First-principles data

With HSE06, we obtain for In migration by the vacancy mechanism in BN in F-43m (path: the lowest for long-range travel, on B's site, paired with a vacancy of B, charge -3) (remark: not checked against measurements) a migration barrier of 3.44 eV.

Calculations on the splitting of the silicon–hydrogen bond of Si(SiH3)(SnH3)(OH)–H (a cluster mimicking SiGeSn) by the OH⁻ anion in water (with 3 extra explicit water molecules and 1 M etchant, via an associative route) with ωB97M-V/SMD//B3LYP-D4 (remark: this method missed its lab check) yield an electronic energy of the product complex relative to the separated reactants of -132.7 kJ/mol.

With binary-encounter-Bethe (BEB) theory on Hartree-Fock orbitals with an ωB97M-V threshold, we obtain for gaseous AsOCl2 (name: dichlorooxoarsenic) (remark: not checked against measurements; its ionization threshold is unsure) a peak total electron-impact ionization cross section of 9.96 Å² and an electron energy at the peak of the ionization cross section of 76 eV.

Calculations on the reaction Si-O + NH3 → Si-NH2 + H-O of one molecule with one Si-O bond in Al2SiO5 in non-crystalline form (one bond selected for low product energy, r = 1.6 Å, CN(attacked Si) = 4 O, CN(leaving O) = 1 Si + 1 Al, angle at the leaving atom 156°) with r²SCAN+rVV10 (remark: a learned potential made the glass; other bonds change too) yield a zero-point correction to the energy of the molecule beside the bond before it reacts (relative to the free gas and the empty glass) of 0.15 eV and a zero-point correction to the reaction energy (from the free gas and the empty glass) of 0.16 eV.

With r2SCAN, we obtain for the Sb_Y defect in cubic yttrium oxide in Ia-3, cubic (charge -2, on the Y site with 6 O at 2.25 to 2.33 Å, atom: Sb with 3 O at 2.11 to 2.54 Å, part of the defect) a Bader charge of Sb (ground state) of 0.70 e.

Calculations on B on Si's site next to interstitial Fe in diamond cubic Si in Fd-3m (charge 0, spin 3/2, about C3v symmetry, nucleus: B with 4 Si at 2.07 to 2.13 Å and 1 Fe at 2.26 Å, part of the defect, 2.26 Å from the atom with the most spin) with HSE06 (remark: in a test radical the isotropic part was over 25% off the all-electron value) yield an isotropic ¹¹B hyperfine coupling a of -4.98 MHz and an axial ¹¹B hyperfine coupling b (A∥ = a + 2b) of 0.99 MHz.

With ωB97M-V//ωB97X-D3(BJ), we obtain for electron-impact ion-pair formation from gas-phase CH3CHF giving C2H3F⁺ and H⁻ (parent molecule: 1-fluoroethyl radical) (remark: not checked against measurements) a thermochemical threshold energy at 0 K of 10.86 eV.

With ωB97M-V//ωB97X-D3(BJ), we obtain for the gas-phase ion-pair formation e⁻ + SF4Cl → SF3Cl⁺ (as loosely held pieces) + F⁻ + e⁻ (remark: not checked against measurements) a thermochemical threshold energy at 0 K of 8.86 eV.

With r²SCAN ΔSCF on r²SCAN+rVV10 geometries, we obtain for a Si atom (in C3H9Si; bonded to 3 C, and to O of the surface) of the adsorbed product of the step SiMe3(NMe2) → SiMe3* + NMe2* on MgO(100) (clean surface) (coverage 0.71 × 10¹⁴ cm⁻²) (remark: its lab check passed, but had no case like this; the product may have lower forms) a core-level Si 2p3/2 binding energy (from the vacuum level of the adsorbate-free surface, calibrated to one measured line) of 105.33 eV.

Calculations on a surface Zn atom (bonded to 3 O, and to Cl of the adsorbate; 1.3 Å below the adsorbate-free surface's top heavy atom) beside intact adsorbed MoO2Cl2 on hydroxylated w-ZnO(0001) with a bridging OH coverage of 5.6 nm⁻² (coverage 0.92 × 10¹⁴ cm⁻²) with r²SCAN+rVV10 (remark: the slab has an unscreened polarization field; partly dissociated, with a bond stretched by over 18%; a bond of the surface opens) yield a shortest bond length Zn-O of 1.93 Å, a longest bond length Zn-O of 1.98 Å and a bond length Zn-Cl (to the adsorbate) of 2.34 Å.

Calculations on the F_i–Al_Ga center in α-gallium nitride (defect charge of -1) with r2SCAN yield a Bader charge of Ga (mean over 2 atoms 3.4 Å from the defect's centre) of 1.61 e, a Bader charge of Ga (one atom 3.5 Å from the defect's centre) of 1.61 e and a Bader charge of Ga (one atom 3.6 Å from the defect's centre) of 1.61 e.

With r²SCAN+rVV10, we obtain for single Li atom on free-standing ML 1H-WSe2 with an in-plane Se divacancy, both vacancies in the top face at adjacent sites (adsorbed state for incidence from below) (remark: this method missed its lab check) a height above the sheet's mid-plane of -3.18 Å.